{"compound": "TiWN", "space_group": "I4_1md", "system": "sulfur substituting for nitrogen (S_N), 1 in 10", "method": "r2SCAN+rVV10", "near-Fermi-level density of states (DOS, window half-width ≈ 0.4 eV) [states/eV per atom]": 0.499}
{"compound": "La3ZnO6", "space_group": "Cmc2_1", "method": "DFT-r2SCAN", "near-Fermi-level density of states (DOS, window half-width ≈ 0.4 eV) [states/eV per atom]": 0.896}
{"compound": "IrRh6Zn", "space_group": "P4/mmm", "system": "neutral Ir vacancy, 32-atom cell", "method": "MS2", "near-Fermi-level density of states (DOS, window half-width ≈ 0.4 eV) [states/eV per atom]": 1.043}
{"compound": "SrLa2InN", "space_group": "P2/m", "method": "vdW-DF3-opt1", "near-Fermi-level density of states (DOS, window half-width ≈ 0.4 eV) [states/eV per atom]": 0.631}
{"compound": "pyrite-type PdAs2", "method": "DFT-PBEsol", "near-Fermi-level density of states (DOS, window half-width ≈ 0.4 eV) [states/eV per atom]": 0.253}
{"compound": "ordered Hf2Sb0.25As0.75", "space_group": "Amm2", "method": "DFT-r2SCAN", "near-Fermi-level density of states (DOS, window half-width ≈ 0.4 eV) [states/eV per atom]": 0.512, "formation energy referenced to the I4/mmm phases of Hf2As and Hf2Sb [meV atom⁻¹]": 25.07}
{"compound": "Sc3MoN4", "space_group": "P2/c", "system": "neutral scandium vacancy (V_Sc) (site 2 of 3), 32-atom cell", "method": "DFT (LDA)", "near-Fermi-level density of states (DOS, window half-width ≈ 0.4 eV) [states/eV per atom]": 0.229}
{"compound": "WAl3", "space_group": "I4/mmm", "method": "vdW-DF3-opt1", "near-Fermi-level density of states (DOS, window half-width ≈ 0.4 eV) [states/eV per atom]": 0.660}
{"compound": "2H-NbS2", "system": "zinc substituting for niobium (Zn_Nb), 1 in 8", "method": "DFT-r2SCAN", "remark": "doubtful: the cells may differ in a second way, such as a distortion that only some of them made, so their differences needn't come from the stated change", "near-Fermi-level density of states (DOS, window half-width ≈ 0.4 eV) [states/eV per atom]": 0.558}
{"compound": "Pd7Cu4Ga", "space_group": "P-3m1", "method": "HISS", "near-Fermi-level density of states (DOS, window half-width ≈ 0.4 eV) [states/eV per atom]": 0.243}
{"compound": "SnCoGe", "space_group": "F-43m", "method": "HISS", "near-Fermi-level density of states (DOS, window half-width ≈ 0.4 eV) [states/eV per atom]": 0.357}
{"compound": "Ca3Ag3Ga", "space_group": "P-1", "method": "TM", "near-Fermi-level density of states (DOS, window half-width ≈ 0.4 eV) [states/eV per atom]": 0.584}
{"compound": "WCo4NiSi9", "space_group": "R3m", "system": "neutral Co vacancy (site 1 of 4), 45-atom cell", "method": "OFR2", "near-Fermi-level density of states (DOS, window half-width ≈ 0.4 eV) [states/eV per atom]": 0.332}
{"compound": "TiCoAl", "space_group": "P6_3/mmc", "method": "DFT-r2SCAN", "near-Fermi-level density of states (DOS, window half-width ≈ 0.4 eV) [states/eV per atom]": 0.329}
{"compound": "Ti2RhCuAl8", "space_group": "P4/mmm", "method": "BLYP", "near-Fermi-level density of states (DOS, window half-width ≈ 0.4 eV) [states/eV per atom]": 0.529}
{"compound": "TiIrGe", "space_group": "Pnma", "system": "neutral titanium vacancy (V_Ti), 24-atom cell", "method": "DFT-r2SCAN", "near-Fermi-level density of states (DOS, window half-width ≈ 0.4 eV) [states/eV per atom]": 0.541}
{"compound": "WAl4", "space_group": "Cm", "method": "r2SCAN+SOC", "near-Fermi-level density of states (DOS, window half-width ≈ 0.4 eV) [states/eV per atom]": 0.300}
{"compound": "Pb4Si4Ge5C3", "space_group": "Imm2", "method": "WC", "near-Fermi-level density of states (DOS, window half-width ≈ 0.4 eV) [states/eV per atom]": 0.311}
{"compound": "HfPd14Ag", "space_group": "P4/mmm", "method": "DFT-HSE06", "near-Fermi-level density of states (DOS, window half-width ≈ 0.4 eV) [states/eV per atom]": 0.727}
{"compound": "ScPt2Ag", "space_group": "I4/mmm", "system": "Zr substituting for Sc, 1 in 8", "method": "DFT-HSE06", "near-Fermi-level density of states (DOS, window half-width ≈ 0.4 eV) [states/eV per atom]": 0.274}
{"compound": "RuIrO4", "space_group": "Cmmm", "method": "DFT-HSE06", "near-Fermi-level density of states (DOS, window half-width ≈ 0.4 eV) [states/eV per atom]": 0.285}
{"compound": "CoAg2Ni6Cu6", "space_group": "Fmm2", "method": "DFT-PBEsol", "near-Fermi-level density of states (DOS, window half-width ≈ 0.4 eV) [states/eV per atom]": 0.991, "spin polarization near the Fermi level [%]": -52.72, "largest atomic spin magnetic moment [μB]": 1.683, "formation energy referenced to the I4mm phases of CoNi2Cu2 and AgNi2Cu2 [meV atom⁻¹]": 39.47}
{"compound": "ordered PtSe1.6Te0.4", "space_group": "P-1", "system": "chlorine substituting for selenium (Cl_Se) (site 1 of 4), 1 in 16", "method": "DFT-r2SCAN", "near-Fermi-level density of states (DOS, window half-width ≈ 0.4 eV) [states/eV per atom]": 0.293}
{"compound": "Ba2Sr3InGa5", "space_group": "P-6m2", "system": "scandium substituting for strontium (Sc_Sr) (14-fold site), 1 in 12", "method": "DFT-r2SCAN", "near-Fermi-level density of states (DOS, window half-width ≈ 0.4 eV) [states/eV per atom]": 0.562}